First-principles data

At the r2SCAN meta-GGA level, Y2NbNi9 [P4/mmm] shows a cell volume per atom of 13.3 Å³ per atom.

According to r2SCAN meta-GGA, Sc5TiRu6 [Cmmm] has a cell volume per atom of 15.9 Å³ per atom.

According to r2SCAN+rVV10, In4HfTe4 [R-3] has a cell volume per atom of 31.1 Å³ per atom.

According to r2SCAN meta-GGA, CrFe2Ni2 [P-1] has a cell volume per atom of 11.6 Å³ per atom.

At the r2SCAN meta-GGA level, MoFe3Ni12 [P4/mmm] shows a cell volume per atom of 11.1 Å³ per atom.

According to r2SCAN meta-GGA, Ti6GaP2 [P-62m] has a cell volume per atom of 15.3 Å³ per atom.

At the r2SCAN meta-GGA level, Ti2PtAs2 [P63/mmc] shows a cell volume per atom of 17.2 Å³ per atom.

According to r2SCAN meta-GGA, La4ZnGeO [Cmcm] has a cell volume per atom of 27.2 Å³ per atom.

At the r2SCAN+U+rVV10 level, AgMnBr5 [P1] shows a cell volume per atom of 29.3 Å³ per atom.

According to r2SCAN+rVV10, C10H15CaNO9P2 [P-1] has a cell volume per atom of 9.7 Å³ per atom.

At the r2SCAN meta-GGA level, Li4AgCl5 [P3m1] shows a cell volume per atom of 21.6 Å³ per atom.

At the r2SCAN meta-GGA level, FrCuInF6 [Imma] shows a cell volume per atom of 17.2 Å³ per atom.

At the r2SCAN meta-GGA level, Sr2LaPt9 [R-3m] shows a cell volume per atom of 19.2 Å³ per atom.

At the r2SCAN meta-GGA level, Ba5Mg18Si13 [P-62m] shows a cell volume per atom of 22.8 Å³ per atom.

According to r2SCAN meta-GGA, La2NiIr3Ge4 [P-4m2] has a cell volume per atom of 18.5 Å³ per atom.

According to r2SCAN meta-GGA, ZrTiMnIr [F-43m] has a cell volume per atom of 15.5 Å³ per atom.

At the r2SCAN meta-GGA level, Sr2MnS2F2 [P-4m2] shows a cell volume per atom of 19.5 Å³ per atom.

At the r2SCAN meta-GGA level, YScZn3 [C2/m] shows a cell volume per atom of 19.6 Å³ per atom.

At the r2SCAN meta-GGA level, Rb2OsO2F4 [C2/m] shows a cell volume per atom of 16.4 Å³ per atom.

At the r2SCAN meta-GGA level, BaNiIn4 [Cmcm] shows a cell volume per atom of 24.9 Å³ per atom.

According to r2SCAN meta-GGA, Na2Cu2SnS4 [C2/m] has a cell volume per atom of 19.2 Å³ per atom.

According to r2SCAN meta-GGA, NaSrBeF5 [C2/c] has a cell volume per atom of 13.4 Å³ per atom.

According to r2SCAN meta-GGA, Na2LiHgF6 [P1] has a cell volume per atom of 13.0 Å³ per atom.

According to r2SCAN meta-GGA, HgZn3(CO3)4 [R32] has a cell volume per atom of 10.2 Å³ per atom.

At the r2SCAN meta-GGA level, Sc4PdGa3 [P4/mmm] shows a cell volume per atom of 18.5 Å³ per atom.

According to r2SCAN meta-GGA, Sr2PdPt4Sb3 [P-4m2] has a cell volume per atom of 22.4 Å³ per atom.

According to r2SCAN+rVV10, C10H21ClN2O [P21] has a cell volume per atom of 8.2 Å³ per atom.

At the r2SCAN meta-GGA level, Mg3Pd6Al [P21/m] shows a cell volume per atom of 15.2 Å³ per atom.

At the r2SCAN meta-GGA level, RbKTeO3 [P321] shows a cell volume per atom of 21.3 Å³ per atom.

According to r2SCAN meta-GGA, FrPt(SO4)2 [P-1] has a cell volume per atom of 16.5 Å³ per atom.

According to r2SCAN+rVV10, Ba2Ca2Bi2S [I4/mmm] has a cell volume per atom of 36.0 Å³ per atom.

At the r2SCAN+rVV10 level, Ag2AlTeSe4 [P1] shows a cell volume per atom of 25.7 Å³ per atom.